Within r2SCAN meta-GGA, ScPd₁₄Cu (P4/mmm) is found to have an imaginary part of the dielectric constant due to interband transitions at 0.5 eV of 110, an imaginary part of the dielectric constant due to interband transitions at 0.75 eV of 69, an imaginary part of the dielectric constant due to interband transitions at 1 eV of 49, an imaginary part of the dielectric constant due to interband transitions at 1.25 eV of 39, an imaginary part of the dielectric constant due to interband transitions at 1.5 eV of 29 and an imaginary part of the dielectric constant due to interband transitions at 2 eV of 18.